Calculated properties

tantalum niobium carbide (TaNb2C3) (P-3m1), (10-10) surface plane, 5.5 Å film by DFT (PBE) => density of states within about 0.2 eV of the Fermi level 0.364 states/eV per atom
mercury thallium carbide (HgTl2C2) (P-3m1) by DFT (LDA) => density of states within about 0.4 eV of the Fermi level 0.476 states/eV per atom
CGeSi2 (P3m1), B incorporated on the C sublattice (site 2 of 2), 12.5% B by DFT (r2SCAN) => lattice constant a 3.467 Å, lattice constant c 11.80 Å, mean distance from the doped site to its 4 nearest neighbours 2.055 Å, change in volume per atom 0.494 %
BN2Na3 (P21/c), Hg incorporated on the B sublattice, 1 in 4 by DFT (PBE) => substitution energy 5.62 eV
In4Ga3AlN8 (P-4), neutral Al-on-In antisite (site 1 of 3), 32-atom cell, from the pure elements by SevenNet-l3i5 (machine-learned potential) => formation energy -2.69 eV
Cr(110) (Im-3m), 4.0 Å film by RPBE (remark: doubtful) => work function 4.27 eV; vs measured: Cr (α, bcc, Im-3m): work function 4.5 eV
titanium niobium carbide (TiNbC2) (P4/mmm), (110) surface plane, 4.4 Å film by DFT (PBEsol) => density of states within about 0.2 eV of the Fermi level 0.379 states/eV per atom
cotunnite-type CaH2(010) (Pnma), 7.1 Å film by SCAN => electron affinity 1.12 eV
ilmenite-type LiO3Ta, neutral Ta vacancy defect, 40-atom cell, from the pure elements by MACE-MPA-0 (machine-learned potential) => formation energy 15.31 eV
Mo4S3Se4Te (Pm), neutral S vacancy (site 3 of 3), 24-atom cell by r2SCAN+D3(BJ) => theoretical widest gap near the Fermi level 0.221 eV, theoretical gap between filled and empty levels 0.221 eV
strontium cerium oxide (SrCeO3) (P3m1), (11-20) surface plane, 7.7 Å film by DFT (PBE) => electron affinity 2.40 eV
SnGeO4 (Pmmm) by BLYP => volume 12.1 Å³ per atom
CCr2Ga MAX phase(10-10), 4.9 Å film by DFT (r2SCAN) => magnetic moment 0.96 μB per atom
Ga2GeTe(11-20) (R3m), 8.3 Å film by DFT (LDA) => theoretical smallest direct gap 0.739 eV
zincblende Sn0.5Ge0.5 by AM05 => formation energy 0.03 eV per atom
KAu4Sn2 intermetallic (I4/mcm), neutral Sn vacancy defect, 28-atom cell by r2SCAN+rVV10 => density of states within about 0.4 eV of the Fermi level 0.322 states/eV per atom
ordered Ta1.5Nb0.5C (P2/m) by DFT (PBEsol) => formation energy -0.63 eV per atom
ReSTe(001) (F-43m), 5.1 Å film by DFT (LDA) (remark: doubtful: it includes the strain energy of another functional's geometry) => surface energy 0.86 J/m²
Hf3Se5Te (R3) by DFT (LDA) (remark: doubtful: the gap is so narrow that the bands may be crossed or inverted) => theoretical smallest direct gap 0.873 eV
ordered Li3OCl0.5Br0.5 (P4/mmm), neutral Li vacancy defect (2-fold site), 30-atom cell by DFT (PBE) => mean outward shift of the defect site's first shell of neighbours 0.119 Å, largest shift of a host atom 0.125 Å
ZrO2 (Pca21), neutral Zr vacancy, 24-atom cell, O-rich by MACE-MPA-0+D3(BJ) (machine-learned potential) => formation energy 4.88 eV
Al2MgS2Se2 (R-3m), I incorporated on the Se sublattice, under -2.4% of biaxial strain in the (0001) plane (on the ordered crystal's own axes), 12.5% I by r2SCAN+D3(BJ) => net spin moment of the cell 1 μB, largest spin moment on one atom 0.053 μB
rubidium palladium selenide (Rb2Pd3Se4) (Fddd), (010) surface plane, 5.5 Å film by PET-OMAD-S (machine-learned potential) => surface energy 0.66 J/m²
ZrAg5Sn2 intermetallic (Pmm2), Bi incorporated on the Sn sublattice (site 1 of 2), 1 in 8 by DFT (PBEsol) (remark: doubtful: it relaxed to a cell whose proportions differ from the given one's by over 8%) => substitution energy 0.61 eV
ordered GaP0.2As0.8 (Cm), neutral P antisite on the As site (site 4 of 4), 30-atom cell, from the pure elements by DFT (LDA) => formation energy -0.13 eV
ordered Cd0.4Hg0.2Zn0.4S (R3m), neutral Cd vacancy defect (site 2 of 2), 30-atom cell, from the pure elements by DFT (PBEsol) => formation energy 3.47 eV
Mg2CdZnO4 (P4mm) by DFT (PBEsol) => volume 10.6 Å³ per atom
cadmium zinc indium oxide (CdZn2In2O6) (R3m) by PBE+D3(BJ) => formation energy -1.37 eV per atom
orthorhombic BaCl2 (Pnma), (010) surface, 7.0 Å film by HSE06@PBE => theoretical band gap 6.42 eV
ordered CdSe0.5Te0.5(11-20) (P3m1), 6.7 Å film by TPSS (remark: doubtful: it includes the strain energy of another functional's geometry) => surface energy 0.19 J/m²
Ru2Al3 intermetallic (I4/mmm), Pb incorporated on the Al sublattice (next to 9 Al and 5 Ru), 1 in 15 by DFT (PBE) => density of states within about 0.4 eV of the Fermi level 0.306 states/eV per atom
ordered GaSe0.5S0.5, As incorporated on the Se sublattice in a sheet, 1 in 8 by hybrid DFT (HSE06) => ionization energy 6.26 eV